amorphous phase of In-Ga-Zn-O with 3:1:2 cation stoichiometry, Zn atom (bonded to 6 O; 3.64 Å from the defect) at an O vacancy holding one H (charge +1; as H on metal; the missing O was bonded to 1 In and 2 Zn; nearest metals Zn at 1.9 Å, Zn at 2.0 Å, In at 2.1 Å, In at 3.3 Å and Ga at 3.4 Å) by r2SCAN (remark: such values missed their lab check; a learned potential made the glass) => ⁶⁷Zn quadrupole coupling C_Q (eQV_zz/h) 13.5 MHz, η (EFG) 0.26
MgO in its bulk form (Fm-3m), etch reaction MgO(s) + 2 HCl(g) + THF(g) → MgCl2(THF)(g) + H2O(g) by r2SCAN+rVV10 => overall reaction energy, normalised to the number of atoms removed 0.16 eV